| Crystal | Symmetry | System | Method | Remark | Result |
|---|---|---|---|---|---|
| dissociative (e,2e) reaction of gas-phase TiH3 leading to atomic H and rearranged TiH2⁺ | - | - | B2GP-PLYP-D3(BJ)//ωB97X-D3(BJ) | not checked against measurements | thermochemical threshold at 0 K 9.28 eV |
| NiSi | Pnma | free-standing 0.67 nm thick (010) film, 4 atomic layers, with 3.5 N atoms/nm² adsorbed in an ordered layer on the top face | DFT-r2SCAN | - | N height above the topmost atom of the film 0.39 Å; shortest N–Si adsorbate–substrate distance 1.73 Å; shortest N–Ni adsorbate–substrate distance 2.06 Å |
| clean Si(001)-2×1, with one Sb atom in the nearest like top site that isn't bonded to the site | - | reaction PH3(g) → PH2* + H* (dissociative adsorption) at the two atoms of one dimer (bare Si and bare Si), 2.36 nm² cell | HSE06-D3(BJ)//r2SCAN+rVV10 | not checked against measurements | reaction energy with the separated reactants as the zero of energy, to the product -2.50 eV |
| S substituting for Ni at the coincidence interface of Si-terminated NiSi2(111) with Ti-terminated TiN(111) | - | one solute per 0.88 nm² of interface, lattice-matched at 7:12 surface cells with a 10.9° twist, mismatch strain of -2.8% and -2.8% taken up by TiN | RPBE | the same calculation in r2SCAN missed its lab check; an idealized interface, with no sites tried inside the TiN; the conductor would break within itself first | Rice-Wang embrittlement energy per solute atom, signed negative for embrittlers and positive for cohesion enhancers, solute ending up on the TiN fracture surface -2.83 eV |
| 4H-carborundum | - | Fe_Si, 4H polytype, charge -1, spin 5/2, on the hexagonal site of Si, about C3v symmetry, nucleus: C with 4 Si at 1.87 to 1.89 Å, 4.77 Å from the atom with the most spin, mean of 6 alike | PBEsol on HSE06 geometries | - | ¹³C isotropic hyperfine parameter a_iso 2.29 MHz; axial component b of the carbon-13 hyperfine tensor (A∥ = a + 2b) 0.56 MHz; atomic spin population (Voronoi partitioning) 0.020 electrons |
| gas-phase dissociative ionization e⁻ + C2F5CH=CH2 → CH2CHCF2 + CF3⁺ + 2 e⁻ | - | parent molecule: 3,3,4,4,4-pentafluoro-1-butene | ωB97M-V//ωB97X-D3(BJ) | - | thermochemical threshold at 0 K 12.52 eV |
| amorphous InGaZnO4 | - | O atom (bonded to 2 In and 2 Ga; 3.19 Å from the defect) at interstitial H (charge +1; as a hydroxyl; nearest metals In at 2.3 Å, Ga at 2.4 Å, In at 2.5 Å, Ga at 2.6 Å and Ga at 2.9 Å) | DFT-r2SCAN | such values missed their lab check; a learned potential made the glass | ¹⁷O quadrupole coupling C_Q (eQV_zz/h) -1.37 MHz; EFG asymmetry parameter η 0.59 |
| slab model of the antipolar orthorhombic Pbca Hf0.5Zr0.5O2 (100) surface (free-standing, 6 cation layers) | - | 1×2 periodicity, adsorbate-free, plane-by-plane Hf/Zr alternation, hkl relative to a 10.0 × 5.2 × 5.1 Å cell | HSE06 on r2SCAN+rVV10 geometries | not checked against measurements; the k-mesh can miss a band edge | IP (average of both sides) 8.12 eV; E_ea averaged over the two sides 2.88 eV; calculated VBM–CBM gap (counting any surface states) 5.25 eV |
| AlMe2(OiPr) adsorbed on bare AlN(10-10) | - | coverage 0.59 per nm², reacted: split into AlC4H10O (on Al and N) and CH3 (on Al), 1 Al-C bond opened | ωB97M-V//r2SCAN+rVV10 | not checked against measurements; counts from the monomer, though the vapour can be largely dimers; other products may be lower | ΔE_ads, reactive, from the gas phase (exothermic < 0) -4.67 eV |
| dissociation of adsorbed SiH3 into SiH2* and H* on Si-terminated Mo5Si3(110) | - | - | RPBE//rev-vdW-DF2 | not checked against measurements | ΔE of reaction with adsorbates at infinite separation 0.01 eV |
| bare (111)-oriented copper surface | - | C atom (in CO; bonded to O, and to 3 Cu of the surface) of reacted COS (split into CO (on Cu) and S (on Cu)), adsorption density 1.14 nm⁻² | r2SCAN+rVV10 | other products may be lower | d_C-O 1.16 Å; smallest r(C–Cu) to a substrate atom 1.99 Å; C-Cu bond length to surface (max) 2.11 Å; height h above the top non-H atom of the adsorbate-free slab 1.5 Å |
| gas-phase reaction Sn(OtBu)4 → Sn(OH)(OtBu)3 + Me2C=CH2 | - | - | PBE0-D3(BJ) | not checked against measurements | Δ‡H at 298 K (one step) 226.7 kJ/mol; ΔS‡ (298 K, 1 bar), one step 25 J/(mol K) |
| gas-phase reaction Hf(CH3O)(MeCp)2(CH3) + HOSiH2OSiH2OH → Hf(OSiH2OSiH2OH)(CH3O)(MeCp)2 + CH4 | - | second reactant: a molecular model of a pair of neighbouring silanols; surface modeled: silica | r2SCAN-D4//ωB97X-D3(BJ) | not checked against measurements | enthalpy of reaction at 298 K -218.6 kJ/mol |
| dissociation of adsorbed HBr into adsorbed Br and H on Si-terminated tetragonal MoSi2(112) | - | - | r2SCAN+rVV10//rev-vdW-DF2 | the same calculation in rev-vdW-DF2 missed its lab check | E_TS − E_IS, with the adsorbed reactant as initial state 0.08 eV; E_a,app (from the gas-phase reactant) -0.24 eV |
| conversion of adsorbed HCOOH and adsorbed iodine into adsorbed HCOO and adsorbed HI on Mo(110) | - | - | optB88-vdW//rev-vdW-DF2 | the same calculation in rev-vdW-DF2 missed its lab check | E_TS − E_IS, with the reactants adsorbed separately as the initial state 1.33 eV |
| the second intermediate in the aqueous cleavage of the Si-N bond of Si(NHSiH3)2F-NHSiH3 (a cluster model of silicon nitride) by HF with acetic acid | - | 3 further explicit waters, etchant at 1 mol/L, its parts already together, associative path; at this point: adduct | B3LYP-D4/C-PCM | - | Si–N(leaving group) distance 1.737 Å |
| gas-phase reaction ScF3 + NH3 → ScF2(NH2) + HF | - | - | CCSD(T)//PBE0-D3(BJ) | not checked against measurements | reaction enthalpy at 298 K 110.3 kJ/mol |
| cubic AlMo3 | Pm-3n, cubic | Ru_Mo | DFT-r2SCAN | not checked against measurements | relative formation energy of Ru (most stable site = 0) under extreme Mo-rich conditions, at which a native defect forms at no energy cost 0.32 eV; relative formation energy of Ru (most stable site = 0) under extreme Al-rich conditions, at which a native defect forms at no energy cost 0.00 eV; ΔE_f relative to the most stable Ru site (midpoint chemical potentials) 0.00 eV |
| perovskite-phase BaTiO3 with Ba and O vacancies (1 and 1, respectively, per 8 formula units) | - | energetically most favorable arrangement found, stress-free monoclinic cell (Cm) | r2SCAN+rVV10 | not checked against measurements | average Ba bond length 2.807 Å; minimum bond length around Ba 2.700 Å; Ba effective coordination number 11.2; largest barium shift from the ideal position 0.14 Å; average Ti bond length 1.928 Å; minimum bond length around Ti 1.801 Å |
| Ru (0001), bare | - | reaction Ru(EtCp)2 → C14H17Ru* + H* (by C-H scission; Ru(EtCp)2 = bis(ethylcyclopentadienyl)ruthenium) at a full inhibitor layer of HCOOH (bound by HCOOH → CHO2* + ½ H2; 7.6 per nm²), less one molecule per cell,, surface cell area 1.57 nm², p = 10 Pa | transition-state theory on rev-vdW-DF2//r2SCAN+rVV10 | not checked against measurements; an unconfirmed saddle; with estimated vibrations | Arrhenius activation energy of the reaction from the adsorbed state at 250 °C 1.21 eV; log10 of the forward rate constant from the adsorbed state (s⁻¹) at 250 °C 1.1; base-10 logarithm of the reverse rate coefficient in s⁻¹ at 250 °C 12.7; decadic logarithm of the reaction probability per incident molecule at 250 °C -11.2 |
| gas-phase reaction InH3(PMe3) → InH3 + PMe3 | - | - | a collision-limit estimate on PBE0-D3(BJ) | not checked against measurements | upper-limit estimate of log10(k_∞ / s⁻¹) at T = 200 °C 6.8; upper-limit estimate of log10(k_∞ / s⁻¹) at T = 300 °C 8.5; upper-limit estimate of log10(k_∞ / s⁻¹) at T = 400 °C 9.8 |
| P42/nmc-phase Hf0.5Zr0.5O2 whose cation sites are 3.12% Sr and whose O sites are 1.56% vacant, the vacancies compensating the dopant | - | in-plane lattice fixed to the polar phase's (111) plane at 0% biaxial strain, most stable orientation of this phase, one Zr16Hf15SrO63 special quasirandom structure | DFT-PBEsol | not checked against measurements | shortest lattice parameter of the pseudocubic cell 5.075 Å; pseudocubic lattice parameter b_pc, with a_pc ≤ b_pc ≤ c_pc 5.077 Å; largest pseudocubic lattice parameter 5.175 Å |
| solution equilibrium C2H7NO ⇄ C2H6NO⁻ + H⁺ (solvent: water) | - | ligand, in any protonation state: ethanolamine | DLPNO-CCSD(T)/CBS//B3LYP-D4 plus ωB97M-V/SMD solvation with no outer waters and a literature proton hydration energy | the same calculation in ωB97M-V/SMD missed its lab check; the method's mean absolute error on like measurements is 3.2 log units | −log₁₀ K_a (T = 25 °C) 26.2 |
| gaseous Ga(C5Me5)Me | - | name: methyl(pentamethylcyclopentadienyl)gallium | ωB97M-V without VV10//ωB97X-D3(BJ) | - | total dipole moment 0.78 D |
| SiFI2(ads) on Si-terminated WSi2(112), tetragonal phase | - | - | rev-vdW-DF2 | this method missed its lab check; the surface itself rearranges; some starts fell apart, so it may be short-lived | formation energy relative to HF(g), SiH4(g), HI(g) and H2(g) -3.99 eV |
| AlClF2 on the Al-terminated (110) surface of Al3Ti | - | - | detailed balance with unit sticking on optB88-vdW//rev-vdW-DF2 | the same calculation in rev-vdW-DF2 missed its lab check on binding energies | lg(k_des/s⁻¹) at T = 200 °C -5.7; lg(k_des/s⁻¹) at T = 300 °C -1.7; lg(k_des/s⁻¹) at T = 400 °C 1.0 |
| intermediate species in the vapor-phase ligand exchange of ZrF4 with Al(CH3)2Cl producing ZrClF3 and Al(CH3)2F | - | singlet, both breaking and forming bonds present | ωB97X-D3(BJ) | - | entropy relative to the separated reactants at 298 K and 1 bar -163.3 J/(mol K); Hirshfeld partial charge summed over the first reactant's atoms -0.07 e |
| wurtzite AlN with 16.7% Zn and 16.7% Zr on the cation sublattice | - | relaxed lattice parameters and positions (zero stress), one Al32Zn8Zr8N48 SQS, no configurational averaging | r2SCAN+rVV10 | this method missed its lab check | thickness-mode electromechanical coupling coefficient kt² 11.8 % |
| OH-terminated amorphous Ta2O5 (4.7 OH nm⁻²) | - | reaction Ru(C6H6)(chd) → Ru(C6H6)* + chd (Ru(C6H6)(chd) = (benzene)(1,3-cyclohexadiene)ruthenium), supercell area of 1.27 nm² | ωB97M-V//r2SCAN+rVV10 | not checked against measurements; one patch of a glass that a learned potential made; the slab has a lower form | energy of the adsorbed products relative to the separated reactants 0.48 eV; ΔE_rxn (separated reactants → separated products) 1.13 eV; byproduct desorption energy, E_des 0.66 eV |
| adsorbed SiCl2OC(CH3)(CHC(CH3)(O)) on PtSi(011) (Si termination, lattice parameters b < a < c) | - | - | r2SCAN+rVV10//rev-vdW-DF2 | the same calculation in rev-vdW-DF2 missed its lab check; some starts fell apart, so it may be short-lived | formation energy with respect to gaseous CH4, H2O, SiH4, HCl and H2 0.34 eV |
| gas-phase protolysis Rh(acac)(cod) + HCOOH → Rh(HCOO)(cod) + Hacac | - | Hacac: acetylacetone (enol), acac: acetylacetonate, cod: 1,5-cyclooctadiene | transition-state theory with Eckart tunneling on PW6B95-D3(BJ)//ωB97X-D3(BJ) | the same calculation in ωB97M-V missed its lab check on rates; overstated, as the saddle lies below the reactants | log10 of the bimolecular rate constant in cm³/(molecule·s) at 100 °C (high-pressure limit) -14.3; log10 of the bimolecular rate constant in cm³/(molecule·s) at 200 °C (high-pressure limit) -14.4; log10 of the bimolecular rate constant in cm³/(molecule·s) at 300 °C (high-pressure limit) -14.4; log10 of the bimolecular rate constant in cm³/(molecule·s) at 400 °C (high-pressure limit) -14.5 |
| the gas-phase dissociation GaMe3(OMe2) → GaMe3 + Me2O | - | - | ωB97M-V//ωB97X-D3(BJ) | not checked against measurements | D_0 0.53 eV |